Q: What does transition-state theory on HSE06-D3(BJ)//r²SCAN+rVV10 give for the reaction [C4H9S]* + HfCl4 → Cl* + [C4H9S]HfCl3* at a full inhibitor layer of butanethiol (bound by BuSH + OH* → C4H9S* + H2O; 5.5 per nm²) on hydroxylated (0001) surface of wurtzite ZnO with 5.6 bridging OH groups per nm² (cell footprint 1.44 nm², gas pressure set to 10 Pa) (remark: not checked against measurements; from a constrained structure, not a true saddle; the polar slab has an unscreened field; the top may be a constrained point on the way into the layer; the top of the way in, as none of the reaction's own was located; with estimated vibrations)?
A: The Arrhenius activation energy of the reaction from the adsorbed state (250 °C) is 2.12 eV, the log10 of the rate constant of the reaction from the adsorbed state in s⁻¹ (250 °C) is -8.8 and the log10 of the forward rate per site in s⁻¹, ignoring the reverse reaction (250 °C) is -18.4.